First-principles data

Compound & System & Functional & Remark & Result \\
\hline
clean Cu(111) & reaction Cu(hfac)2 → Cu(hfac)* + hfac* (Cu(hfac)2 = bis(hexafluoroacetylacetonato)copper) at a full inhibitor layer of aniline (bound by aniline → C6H6N* + ½ H2; 5.4 per nm²), 1.48 nm² periodic slab, gas held at 10 Pa & transition-state theory on optB88-vdW//r2SCAN+rVV10 & not checked against measurements; a lower path may exist; an inhibitor lifts off the surface, over an unknown barrier; crowded by its periodic images; from a constrained structure, not a true saddle; includes a rearrangement of the surface; the final products' energy is unknown; the inhibitors move aside, over an unknown barrier; with estimated vibrations & log10 of the net rate per site in s⁻¹ at 150 °C, ignoring competing reactions -68.6; log10 of the net rate per site in s⁻¹ at 250 °C, ignoring competing reactions -54.9; log10 of the net rate per site in s⁻¹ at 350 °C, ignoring competing reactions -46.2 \\
(101) surface of α-cristobalite SiO2 at a coverage of 4.9 OCH3 nm⁻² & tricarbonyl(trimethylenemethane)ruthenium adsorbed, lateral cell area: 1.63 nm² & transition-state theory on HSE06-D3(BJ)//r2SCAN+rVV10 & not checked against measurements & Arrhenius parameter Ea of molecular desorption at 250 °C 0.40 eV; log10 of the molecular desorption rate constant in s⁻¹ at 150 °C 12.0; log10 of the molecular desorption rate constant in s⁻¹ at 250 °C 13.0 \\
clean Pt(111) & reaction C6H15O3Si* + H2 → Si(nPr)(OMe)3 + H* at a full inhibitor layer of trimethoxy(propyl)silane (bound by Si(nPr)(OMe)3 → SiC6H15O3* + ½ H2; 1.8 per nm²), 1.67 nm² periodic slab, gas held at 10 Pa & transition-state theory on rev-vdW-DF2//r2SCAN+rVV10 & r2SCAN+rVV10 missed its lab check on layers' densities and losses & Arrhenius activation energy for desorption of the gaseous product at 250 °C 0.99 eV; 250 °C desorption rate constant of the gaseous product, as log10(k/s⁻¹) 9.0 \\
amorphous HfO2 with 6.7 OH per nm² & reaction O-H* + Mo(NMe2)4 → O-Mo(NMe2)3* + HNMe2 (Mo(NMe2)4 = tetrakis(dimethylamido)molybdenum), 1.19 nm² cell & r2SCAN+rVV10 & its electronic state is in doubt; one patch of a glass that a learned potential made & transition-state Bader charge of the reacting O atom -1.29 e; transition-state Bader charge of the reacting H atom 0.56 e; transition-state Bader charge of the reacting Mo atom 2.00 e; transition-state Bader charge of the reacting N atom -1.19 e \\
TiN(111), with a full layer of O in the places of the next N, and H on one O in three, carrying the product of O-H* + Ru(EtCp)2 → O-Ru(EtCp)* + EtCpH & H2 adsorbed, lateral cell area: 0.93 nm² & transition-state theory on rev-vdW-DF2//r2SCAN+rVV10 & not checked against measurements; the precursor's own reaction is doubtful; the reference surface relaxed to a lower form & Arrhenius parameter Ea of molecular desorption at 250 °C 0.02 eV; log10 of the molecular desorption rate constant in s⁻¹ at 150 °C 12.4; log10 of the molecular desorption rate constant in s⁻¹ at 250 °C 12.4; log10 of the molecular desorption rate constant in s⁻¹ at 350 °C 12.4; log10 of the molecular desorption rate constant in s⁻¹ at 450 °C 12.4 \\
clean W(110) & (diisopropylamino)silane adsorbed on a full inhibitor layer of butanethiol (bound by BuSH → C4H9S* + ½ H2; 6.1 per nm²), 1.48 nm² periodic slab, gas held at 10 Pa & transition-state theory on r2SCAN+rVV10 & not checked against measurements; with estimated vibrations & log10(equilibrium coverage) of the molecularly adsorbed species at 250 °C, as a fraction of sites and with reactions neglected -10.9 \\
pristine NiSi(010) in the Pnma setting, where b is the smallest lattice parameter & bis(ethylcyclopentadienyl)ruthenium adsorbed on a full inhibitor layer of (dimethylamino)trimethylsilane (bound by SiMe3(NMe2) → SiC5H14N* + ½ H2; 0.9 per nm²), lateral cell area: 1.13 nm² & transition-state theory on rev-vdW-DF2//r2SCAN+rVV10 & not checked against measurements; the slab has a lower form; with estimated vibrations & Arrhenius parameter Ea of molecular desorption at 250 °C 0.98 eV; log10 of the molecular desorption rate constant in s⁻¹ at 150 °C 6.5; log10 of the molecular desorption rate constant in s⁻¹ at 250 °C 8.8; log10 of the molecular desorption rate constant in s⁻¹ at 350 °C 10.3 \\
hydroxylated monoclinic ZrO2(-111), with 4.5 bridging OH per nm², carrying the product of O-H* + Ru(cymene)(chd) → O-Ru(cymene)(chd·H)* & reaction Ru(cymene)(chd·H)* + H2 → RuH(cymene)(chd·H)* + H* (with that H on an atom that held the fragment), lateral cell area: 1.33 nm² & r2SCAN+rVV10 & not checked against measurements & ΔE, separated reactants → adsorbed products -0.09 eV \\
Cl-passivated Si(100)-2×1 with each dimer atom bonded to one Cl & reaction Cl* + Hf(NEtMe)4 → NEtMe* + HfCl(NEtMe)3 (Hf(NEtMe)4 = tetrakis(ethylmethylamido)hafnium), lateral cell area: 1.18 nm² & HSE06-D3(BJ)//r2SCAN+rVV10 & not checked against measurements & reaction energy including product desorption, relative to the separated reactants -0.78 eV; ΔE_rxn (separated reactants → separated products, surface annealed) -0.90 eV \\
hydroxylated wz-ZnO(0001) slab with a bridging OH surface density of 5.6 nm⁻² & HfCl4 adsorbed on a full inhibitor layer of aniline (bound by aniline + OH* → C6H6N* + H2O; 4.9 per nm²), less one molecule per cell,, 1.44 nm² periodic slab, gas held at 10 Pa & transition-state theory on rev-vdW-DF2//r2SCAN+rVV10 & not checked against measurements; the polar slab has an unscreened field; with estimated vibrations & log10(equilibrium coverage) of the molecularly adsorbed species at 250 °C, as a fraction of sites and with reactions neglected -8.9 \\
a-Al2O3 with an OH site density of 7.2 sites/nm² & (cyclopentadienyl)indium adsorbed on a full inhibitor layer of (dimethylamino)trimethylsilane (bound by SiMe3(NMe2) + H* → SiC3H9* + C2H7N; 2.7 per nm²), 1.11 nm² periodic slab, gas held at 10 Pa & transition-state theory on ωB97M-V//r2SCAN+rVV10 & not checked against measurements; one patch of a glass that a learned potential made; the slab has a lower form; with estimated vibrations & log10(equilibrium coverage) of the molecularly adsorbed species at 250 °C, as a fraction of sites and with reactions neglected -5.8 \\
H-passivated Ge(100)-2×1 with each dimer atom bonded to one H & reaction aniline → NHPh* + H* (by N-H scission), 1.28 nm² periodic slab, gas held at 10 Pa & transition-state theory on rev-vdW-DF2//r2SCAN+rVV10 & this method missed its lab check on sticking probabilities & kB T² d ln k/dT for the reaction from the adsorbed state at 250 °C 0.97 eV; log10 of the rate constant from the adsorbed state in s⁻¹ at 250 °C 2.1; log10 of the back-reaction rate constant in s⁻¹ at 250 °C 6.9; log10(r_fwd / s⁻¹) per site at 250 °C, reverse reaction neglected -7.2 \\
clean Ru(0001) & bis(cyclopentadienyl)nickel adsorbed on a full inhibitor layer of (dimethylamino)trimethylsilane (bound by SiMe3(NMe2) → SiC5H14N* + ½ H2; 1.9 per nm²), lateral cell area: 1.57 nm² & r2SCAN+rVV10 & - & shortest C–H distance between the molecule and an inhibitor (C in the molecule, H in the inhibitor) 2.78 Å; Ni height of the precursor above the pristine layer's top heavy atom 2.5 Å; Bader net charge of the adsorbate 0.00 e \\
(110) face of molybdenum with a half monolayer of atomic oxygen adsorbed in threefold hollow positions (2×1 periodicity) & reaction Ru(EtCp)2 → C14H17Ru* + H* (by C-H scission, on the surface's metal atoms; Ru(EtCp)2 = bis(ethylcyclopentadienyl)ruthenium) at a full inhibitor layer of aniline (bound by aniline → C6H6N* + ½ H2; 3.9 per nm²), 1.82 nm² periodic slab, gas held at 10 Pa & transition-state theory on optB88-vdW//r2SCAN+rVV10 & not checked against measurements; assumes that the H is carried off; with estimated vibrations & log10 of the net rate per site in s⁻¹ at 150 °C, ignoring competing reactions -29.6; log10 of the net rate per site in s⁻¹ at 250 °C, ignoring competing reactions -24.1; log10 of the net rate per site in s⁻¹ at 350 °C, ignoring competing reactions -20.4 \\
wurtzite CoO(0001) with 5.7 bridging OH per nm² (a model of native cobalt oxide) & reaction MoO2Cl2 → MoO2Cl2* (between the inhibitors) at a full inhibitor layer of 3-hexyne (bound by hexyne + H* → C6H11*; 2.8 per nm²), less one molecule per cell,, lateral cell area: 1.40 nm² & rev-vdW-DF2//r2SCAN+rVV10 & not checked against measurements; a surface atom is drawn up, over an unknown barrier; the reference layer relaxed to a lower form; this method nearly closes the oxide's gap & ΔE, separated reactants → adsorbed products -1.81 eV \\
bare Co(0001) & reaction [C4H7O]* + Hf(NMe2)4 → NMe2* + [C4H7O]Hf(NMe2)3* (Hf(NMe2)4 = tetrakis(dimethylamido)hafnium) at a full inhibitor layer of butanal (bound by butanal → C4H7O* + ½ H2; 6.1 per nm²), less one molecule per cell,, 1.47 nm² cell, gas at 10 Pa & transition-state theory on rev-vdW-DF2//r2SCAN+rVV10 & not checked against measurements; from a constrained structure, not a true saddle; the reference layer relaxed to a lower form; with estimated vibrations & log10 of the rate constant from the adsorbed state in s⁻¹ at 250 °C -29.0 \\